DFT results

r2SCAN+rVV10 run on BaMnSbF [#129] finished: stiffness matrix element C11 = 96.8 GPa, stiffness matrix element C12 = 20.6 GPa, stiffness matrix element C13 = 37.4 GPa, stiffness matrix element C33 = 57.2 GPa, stiffness matrix element C44 = 36.0 GPa, stiffness matrix element C66 = 25.2 GPa
r2SCAN meta-GGA run on BaPuF5 [#123] finished: shortest Pu–F distance = 2.39 angstrom, shortest Ba–F distance = 2.82 angstrom, distance between nearest fluorine atoms = 2.82 angstrom
r2SCAN meta-GGA run on Sr8Sn2Ge [#12] finished: number of electrons in occupied 4p states per Ge atom = 4.3, occupied Ge 4p band centre relative to EF = -1.53 eV
r2SCAN meta-GGA run on Ba2In4Sn3Ge [P-4m2] finished: Ge 4p partial density of states at the Fermi level per eV per Ge atom = 0.48